First-principles data

formula & space group & system & method & remark & net spin on the atom (in its Voronoi cell) [electrons] \\
\hline
ferroelectric orthorhombic hafnium dioxide & - & magnesium substituting for hafnium adjacent to nitrogen substituting for oxygen, charge +2, spin 1/2, on the O site with 3 Hf at a mean 2.10 Å, about C1 symmetry, nucleus: Hf with 7 O at 2.08 to 2.28 Å, 3.02 Å from the atom with the most spin & r2SCAN on HSE06 geometries & the electron may be partly the host's own & 0.011 \\
4H-SiC & P63mc & Be on Si's site next to Cl on C's site, 4H polytype, charge 0, spin 1/2, on the hexagonal site of C and the quasi-cubic site of Si, about C1 symmetry, nucleus: C with 4 Si at 1.83 to 1.90 Å, 1.83 Å from the atom with the most spin, the higher in isotropic coupling's size of 2 such & r2SCAN on HSE06 geometries & - & 0.030 \\